Computed values

We ran RPBE on r2SCAN+rVV10 geometries on an orthorhombic (Pca2_1) Hf0.5Zr0.5O2(001) ferroelectric capacitor with N-terminated NbN(111) electrodes at zero bias (8 cation layers, ordered alloy, rock-salt NbN strained to match the film, abrupt interfaces, single domain, polarization referenced to cubic fluorite) (remark: the same calculation in HSE06 missed its lab check; an electrode reconstructed) and found that its hole Schottky barrier height with polarization pointing toward the interface is 0.78 eV.